Calculated properties

trinickel silicide (space group Pm-3m), point defect N<sub>i</sub>; RPBE (remark: not checked against measurements); formation energy above that of the most favorable N site, at the Ni-rich extreme where the formation energy of a native defect falls to zero: 0.00 eV; formation energy above that of the most favorable N site, at the Si-rich extreme where the formation energy of a native defect falls to zero: 0.00 eV; formation energy relative to the most stable N site, at the midpoint of the chemical potential range: 0.00 eV